| Formula | Symmetry | Theory | Remark | Result |
|---|---|---|---|---|
| Co1 Cu1 In2 | Imm2, no. 44 | r2SCAN | doubtful | average volume per atom 17 Å^3/atom |
| WPd4 | I4/m | LDA | - | density of states within about 0.2 eV of the Fermi energy 0.756 states/eV per atom |